First-principles data

formula	symmetry	theory	remark	energy relative to the composition-weighted average of Mg2InSbN4 and Mg2GaSbN4 in their Pmn21 forms [meV/atom]
ordered Mg2In0.5Ga0.5SbN4	Pm	r2SCAN+D3(BJ)	doubtful: it includes the strain energy of another functional's geometry	8.543